Computed values

Compound & System & Theory & Remark & Total spin population on the La atoms [electrons] & Total spin population on the O atoms [electrons] & Total spin population on the Y atoms [electrons] \\
\hline
A-La2O3 & defect pair of an yttrium substitutional on lanthanum and an oxygen vacancy (YLa–VO), q = -1, S = 1/2, 6-fold coordinated O site with a mean La–O distance of 2.73 Å, approximate C1 symmetry & PBEsol on HSE06 geometries & this charge is never the stable one; the defect's images may have set the spin's place & 0.49 & 0.44 & 0.07 \\